Compound; Symmetry; System; Functional; Calculated bandgap energy [eV]
tetragonal BaCaO6TiZr; #99; at the lattice parameters of BaPbZrTiO6; hybrid DFT (HSE06); 3.05
hexagonal Au5Pt; #189; -3% uniaxial strain parallel to [1-100]; revTPSS; 0.00
tetragonal Br2Li4O; #139; (110) biaxial strain, ε∥ = +2%, ε⊥ = 0; r²SCANh; 5.98
tetragonal Al2AuCuTe4; #82; P = 2 GPa; PBE0; 2.53
triclinic C10H6F6N2O2; #2; P = 2 GPa; HSE06+D3(BJ); 4.01
monoclinic Cd4Pb2Se3Te3; #8; P = 3 GPa; GW (G0W0 from r²SCAN); 1.58
tetragonal AgAl3CoPt; #139; -; hybrid DFT (HSE06); 0.00
rhombohedral Hg4Pb3STe6; #160; -; DFT (r2SCAN); 0.20